Simulation summary

We ran r²SCAN on O on C's site next to P on Si's site in 4H-SiC (space group P63mc) (4H polytype, charge +1, Cs symmetry, atom: the defect's P, with 3 C as neighbours) and found that its largest principal self-force constant with all other atoms frozen is 23.8 eV/Å², its middle eigenvalue of the on-site force-constant matrix with all other atoms held fixed is 21.5 eV/Å² and its on-site force constant along the softest direction (all other atoms fixed) is 17.4 eV/Å². We ran r²SCAN-D4//ωB97X-D3(BJ) on the gas-phase dissociative ionization e⁻ + InMe2(NCO) → InMe(NCO) + CH3⁺ + 2 e⁻ (remark: not checked against measurements) and found that its thermochemical threshold at 0 K is 12.53 eV. When an F atom (bonded to Ti; accepting an H bond from O; one of 4 alike) of intact adsorbed TiF4 on amorphous SiO2 with 4.1 OH groups/nm² (adsorbate coverage of 0.69 per nm²) is calculated with r²SCAN ΔSCF on r²SCAN+rVV10 geometries (remark: its lab check passed, but had no case like this; one small patch, and a learned potential made the glass; the surface is metastable, as it has a lower form), the F 1s core ionization energy (relative to the vacuum level of the surface with no adsorbate, calibrated using one experimental peak) is 690.51 eV. We ran rev-vdW-DF2 on Al(acac)I2* → Al(acac)I* + I* on the Al/Sc-terminated Al3Sc(111) surface (acac: acetylacetonate) (remark: this method puts whole depositions too far uphill) and found that its reaction energy with each species adsorbed separately is -0.05 eV. When the initial complex of AlF3 with Al(CH3)3 on the gas-phase ligand-exchange pathway to Al(CH3)F2 + Al(CH3)2F (spin multiplicity 1) is calculated with ωB97M-V//ωB97X-D3(BJ) (remark: not checked against measurements), the enthalpy change from the free reactants at 298 K is -65.1 kJ mol⁻¹. We ran r²SCAN on B-substituted SiGe (F-43m, Si-site dopant fraction 6.25%, dopant concentration 1.5×10²¹ cm⁻³) (atomically ordered alloy, neutral dopants on a regular lattice, r2SCAN cell of the dopant-free crystal, SOC off) (remark: not checked against measurements) and found that its VBM energy of the doped crystal relative to the pristine VBM, after alignment at the host cores is 0.131 eV, its VBM spectral weight is 99 %, its B-projected weight of the valence-band edge is 3.4 %, its ΔE_C on doping (host-core aligned) is 0.111 eV, its remaining spectral weight at the bottom of the conduction band is 99 % and its atom-projected weight of B at the conduction band edge E_C is 1.5 %. We ran HISS on a vacancy of Ge in diamond-cubic Ge (space group Fd-3m) (net spin 0 μB at charge 0 and 1 μB at charge -1) (remark: the spin is unsure; such values missed their lab check) and found that its vertical PL energy, conduction band electron captured by the defect at q = 0 is 0.63 eV, its E_opt (vertical), electron photoionization to the conduction band from charge -1 is 0.82 eV, its E_em for hole capture at q = -1 (vertical, if radiative) is 0.24 eV and its vertical excitation energy from the VBM to the defect level, initial charge state 0 is 0.44 eV. We ran r²SCAN+rVV10 on the reaction OH* + CF3COOH → O2CCF3* + H2O (surface group's replacement) on hydroxylated β-Ga2O3(010) with 5.8 terminal and 5.8 bridging OH/nm² (surface cell area 1.37 nm²) (remark: not checked against measurements; no saddle was found; the barrier from the intact adsorbed state is unknown) and found that its E_a from the start of the path is 0.00 eV and its ΔE‡_overall, largest rise from any state to a subsequent one, desorption step included is 0.91 eV.